First-principles data

r²SCAN+rVV10 gives hydroxylated anatase TiO2(001), with 4.7 terminal OH per nm², after adsorbing 0.8 HCl per nm² (1.28 nm² cell) (remark: a rebuilt layer, which a real surface needn't reach; from a provisional projection) a mean ICOHP per Cl-Ti bond, added Cl with 1 Ti neighbors of -3.12 eV and a mean BO(Cl–Ti) by ICOBI, added Cl bonded to 1 Ti of 0.56.